DFT results

With LDA, we obtain for a (010)-oriented Ta3Nb2C5 surface (No. 71) (film thickness 8.9 Å) (remark: doubtful: it includes the strain energy of another functional's geometry) a surface energy of 2.0 J/m2.

With PBEsol+D3, we obtain for a (11-20)-oriented Mg2Cd3S3Se2 surface (No. 160) (film thickness 6.2 Å) a calculated band gap of 2.1 eV.

With LDA, we obtain for substitutional cadmium on the indium site (site 4 of 5) in TlIn5S6 (No. 11) (1 out of 20) (remark: doubtful) a net spin moment of the cell of 0.465 μB and a largest spin moment on one atom of 0.043 μB.

Calculations on CrCoPt2 (P4/mmm) with PBEsol+SOC (remark: doubtful) yield a magnetic moment of 0.3 μB/atom.

With HSE06, we obtain for a (100)-oriented LiAuS2 surface (No. 12) (film thickness 6.7 Å) an electron affinity of 5.0 eV.

Calculations on a (110) film of Sr2AuBi (about 8 Å thick) with HSE12s+SOC yield a work function of 2.9 eV.

With LDA, we obtain for a (010)-oriented SrNiF4 surface (No. 36) (film thickness 7.2 Å) (remark: not the ground state; doubtful: it includes the strain energy of another functional's geometry) a surface energy of 0.6 J/m2.

Calculations on the (11-20) surface of Ti3TaC2N2 (R-3m) (7.6 Å film) with PBEsol yield a surface energy of 3.4 J/m2.

Calculations on Ga4AlN2As3 (No. 160) with vdW-DF2 yield a density of states within about 0.4 eV of the Fermi level of 0.077 states/eV per atom.

Calculations on FeRh5Pt4 (No. 123) with PET-OMat-S (machine-learned potential) (remark: not the ground state) yield a bulk modulus of 194 GPa.

Calculations on a neutral vanadium antisite on the gold site (site 2 of 5) in VPd3Au12 (No. 123) (supercell of 32 atoms) with r²SCAN yield a mean outward shift of the defect site's first shell of neighbours of -0.030 Å and a largest shift of a host atom of 0.046 Å.

With r²SCAN, we obtain for a (110)-oriented TaW surface (No. 227) (film thickness 9.1 Å) a work function of 4.8 eV.

With PET-OMat-S (machine-learned potential), we obtain for a (100)-oriented Sc5SiTe4 surface (No. 87) (film thickness 4.5 Å) a surface energy of 0.7 J/m2.

With r²SCAN, we obtain for a (11-20)-oriented RuPt2Au surface (No. 166) (film thickness 4.1 Å) a surface energy of 2.0 J/m2.

With PBEsol, we obtain for substitutional phosphorus on the sulfur site in MgAg2GeS4 (No. 82) (1 out of 16) a substitution energy of 1.8 eV.

Calculations on substitutional tellurium on the selenium site (site 1 of 3) in Zn7S4Se3 (No. 160) (1 out of 9) with MACE-MPA-0 (machine-learned potential) yield a substitution energy of 0.8 eV.